First-principles data

An O atom (neighbours Ga at 1.99 Å (which has 5 O), In at 2.15 Å (5 O), In at 2.22 Å (6 O), In at 2.23 Å (5 O); 2.49 Å from the defect) at an O vacancy holding one H (charge +1; as H on metal; the missing O was bonded to 4 In; nearest metals In at 2.0 Å, In at 2.2 Å, In at 2.3 Å, In at 2.6 Å and In at 3.6 Å) in In-Ga-O in the amorphous phase (In:Ga at. ratio 2:1) was studied in LAK on r2SCAN geometries (remark: such values missed their lab check; a learned potential made the glass), where its quadrupole coupling C_Q of ¹⁷O equals 2.36 MHz and its field-gradient asymmetry η equals 0.59.
Cr substituting for Y (CrY) in rhombohedral YOF was studied in DFT-r2SCAN, where its distance from the Cr atom to its nearest neighbour, O (charge 0) equals 1.89 Å, its displacement of the Cr atom from the lattice site (charge 0) equals 0.43 Å, its distance from the Cr atom to its nearest neighbour, O (charge -1) equals 1.96 Å, its displacement of the Cr atom from the lattice site (charge -1) equals 0.78 Å, its distance from the Cr atom to its nearest neighbour, O (charge -2) equals 1.97 Å and its displacement of the Cr atom from the lattice site (charge -2) equals 0.94 Å.
Within LAK on r2SCAN geometries, an O atom (bonded to 1 Ga and 2 Zn at 1.82 to 1.91 Å) (the higher in coupling of 2 such) in Ga-Zn-O in the amorphous phase (Ga:Zn at. ratio 2:1) (defect-free, melt-quenched sample 4) (remark: such values missed their lab check; a learned potential made the glass) is found to have a quadrupole coupling C_Q of ¹⁷O of 5.36 MHz.
Within binary-encounter-Bethe (BEB) theory on Hartree-Fock orbitals with an ωB97M-V threshold, gaseous MgCp2(NH3) (name: amminebis(cyclopentadienyl)magnesium) (remark: this method missed its lab check) is found to have a peak total electron-impact ionization cross section of 28.3 Å².
A C–Zn defect pair (CAl–ZnAl) in alpha-Al₂O₃ in No. 167 (charge +1, spin 1/2, about C1 symmetry, nucleus: O with 2 Al at 1.83 to 1.91 Å and 1 Zn at 1.94 Å, with the most spin) was studied in DFT-HSE06, where its isotropic ¹⁷O hyperfine coupling a equals -51.4 MHz, its axial ¹⁷O hyperfine coupling b (A∥ = a + 2b) equals -123 MHz, its quadrupole coupling eQVzz/h of ¹⁷O equals -13.4 MHz, its field-gradient asymmetry η equals 0.08, its net spin on the atom (in its Voronoi cell) equals 0.794 electrons and its net s spin on the atom (in its PAW sphere) equals 0.012 electrons.
The band of the C-C stretch of CH3 bonded to C (mixed with the rock of CH3 bonded to C; O-C stretch of CH bonded to two C and O; the lower in wavenumber of 2 such; one mode per cell) at the reacting site after the step AlMe2(OiPr) → AlMe(OiPr)* + Me* on bare Mo(110) (1.1 nm² cell) was studied in DFT-PBEsol (remark: such values missed their lab check in r2SCAN+rVV10; the product may have lower forms), where its harmonic wavenumber equals 900 cm-1.
An O atom (neighbours Ga at 1.94 Å (which has 3 O), Zn at 1.99 Å (4 O), In at 2.12 Å (5 O), In at 2.38 Å (4 O); 2.15 Å from the defect) at an O vacancy holding one H (charge -1; as H on metal; the missing O was bonded to 2 In and 1 Ga; nearest metals In at 1.6 Å, Ga at 2.4 Å, In at 2.4 Å, Ga at 2.8 Å and Zn at 3.1 Å) in amorphous indium gallium zinc oxide with an atomic ratio of In:Ga:Zn = 2:3:1 was studied in DFT-r2SCAN (remark: such values missed their lab check; a learned potential made the glass; metals trap two of the electrons, and in HSE06 such forms are almost never as stable as charge +1), where its quadrupole coupling C_Q of ¹⁷O equals -2.55 MHz and its field-gradient asymmetry η equals 0.35.
The band of the symmetric N-H stretch of weakly hydrogen-bonded NH2 bonded to Si (one mode per cell) at the reacting site after the step N-H* + N-Hf(NH2)3* → (N)2Hf(NH2)2* + NH3 (earlier: HfCl4 binds at N-H and loses Cl as HCl, then NH3 replaces the grafted group's Cl with NH2, releasing HCl (three times)) on NH₂/NH-terminated β-Si₃N₄(0001) (6.0 NH₂ nm⁻², 6.0 NH nm⁻²) (lateral cell size 1.5 nm²) was studied in DFT-PBEsol (remark: such values missed their lab check in r2SCAN+rVV10; the product may have lower forms), where its harmonic wavenumber equals 3397 cm-1.
The reaction Mg-O + NH3 → Mg-NH2 + H-O of one molecule with one Mg-O bond in amorphous-phase MgSiO₃ (1.88 Å bond (low-product choice), Mg attacked with 4 O neighbours, leaving O with 1 Si and 2 Mg neighbours at 118° and 119° to the bond) was studied in rev-vdW-DF2 on r2SCAN+rVV10 geometries (remark: barely checked against measurements; a learned potential made the glass; other bonds change too; probably about 0.2 eV too low, to judge by coupled cluster on molecules; the search is unsure in glasses with a metal; the attacked bond doesn't fully break), where its transition-state energy (relative to the free gas and the empty glass) equals 0.94 eV and its activation barrier (from the molecule's lowest state beside the bond) equals 2.07 eV.
Within DFT-r2SCAN, a Zn atom (bonded to 3 O; to 4 O without the defect; 3.83 Å from the defect) at an O vacancy (charge 0; the missing O was bonded to 1 Ga and 3 Zn; nearest metals Zn at 1.4 Å, Zn at 1.8 Å, Zn at 1.8 Å, Ga at 3.2 Å and Zn at 3.2 Å) in Ga-Zn-O in the amorphous phase (Ga:Zn at. ratio 1:2) (remark: such values missed their lab check; a learned potential made the glass; includes a lasting rearrangement of the glass; the sign means little, as η is near 1) is found to have a quadrupole coupling C_Q of ⁶⁷Zn of 48.5 MHz and a field-gradient asymmetry η of 0.94.
Within DFT-r2SCAN, an O atom (bonded to 3 Ga; 2.70 Å from the defect) at an O vacancy holding one H (charge +1; as H on metal; the missing O was bonded to 3 Ga; nearest metals Ga at 1.9 Å, Ga at 2.0 Å, Ga at 2.4 Å, Ga at 2.8 Å and Ga at 3.6 Å) in Ga₂O₃ with an amorphous structure (remark: not checked against measurements; a learned potential made the glass; without the cell's charged background, about 0.2 eV higher per unit of positive charge; with the core hole its sign may differ) is found to have an initial-state O 1s binding-energy shift (relative to its element's mean in the defect-free film) of 0.83 eV and an initial-state O 1s binding-energy shift (relative to the same atom without the defect) of 0.23 eV.
An ordered monolayer of the carboxylic acid C9H18O2 (R-COOH → RCOO* + ½ H2, R = octyl) on bare Pt(111) substrate (molecular coverage 4.28 nm⁻², 2 per periodic cell) was studied in optB88-vdW on rev-vdW-DF2 geometries (remark: not checked against measurements; noisy by about 0.05 eV), where its work function of the uncoated surface equals 5.99 eV.